First-principles data

* Cu5V2O10 (space group P-1): r²SCAN+U formation energy -1.43 eV/atom
* rhombohedral Ta<sub>3</sub>Te<sub>2</sub> (space group No. 155): r²SCAN formation energy 0.60 eV/atom
* monoclinic Ra<sub>4</sub>Ag<sub>2</sub>O<sub>7</sub> (space group No. 14): r²SCAN+U formation energy -1.89 eV/atom
* ScInTe2 (space group R-3m): r²SCAN+rVV10 formation energy -0.99 eV/atom